Simulation summary

formula	space group	functional	result
Au2 Mn2 Te1	Cmcm	r2SCAN+rVV10	volume 21.2 Å³/atom
Cu2Se	P4212	r2SCAN+rVV10	net magnetic moment 0.00 μB/atom